Calculated properties

180° domain wall on (100) in ferroelectric orthorhombic Pca2_1 HfO2 with Zr substituted for Hf at the wall, no sign change of the tetragonal X_2⁻ mode, polar layers in register, net charge 0, defect at fractional position (0, 0, 0) of the nonpolar parent, wall area 51 Å² per defect, wall migration by the shift-inside path (O stays in its cation tetrahedron) by PBEsol on r2SCAN+rVV10 geometries (remark: not checked against measurements; the fixed cell favours places midway through a step; depends on the cell's width) -> E_b (wall step through the defect, easier direction) 0.270 eV, energy barrier for the domain wall to step through the defect in the harder direction 0.270 eV, overall DW propagation barrier across the defect site (easier direction) 0.326 eV, E_a for domain-wall motion past the defect (overall, hard direction) 0.327 eV
free-standing β-Ga2O3 (-201) slab (C2/m phase) with 6 cation layers, indexed on a 12.2 × 3.0 × 5.8 Å cell, 2×1 cell, with 2 × (O replaced by NH) on each face per 45 Å² cell by one-shot HSE06 on r2SCAN+rVV10 orbitals and geometries (remark: not checked against measurements; sensitive to the arrangement of H; the k-mesh can miss a band edge) -> ionisation energy (mean of both faces) 7.25 eV, depth of the conduction band minimum below the vacuum level, averaged over both faces 3.38 eV, calculated bandgap (counting any surface states) 3.88 eV